Calculated properties

[HSE06] monoclinic HfO2 (P21/c), Ba on Hf's site next to interstitial H, net spin 1 μB at charge -2 and 0 μB at charge -3 (remark: one charge is never the lowest (negative U); the host also self-traps holes; such values missed their lab check): emission FWHM at 0 K for hole capture in charge state -3 = 0.48 eV
[HISS] InGaZnO4 (No. 10), W_In–V_Ga center, cations ordered, In site, first shell of 6 O with mean distance 2.19 Å, m_tot = 0 μB at q = 0 and 1 μB at q = -1, metastable (not lowest-energy) state at q = 0 (remark: the same atoms are lower as another defect; such values missed their lab check): emission FWHM at 0 K for hole capture in charge state -1 = 0.48 eV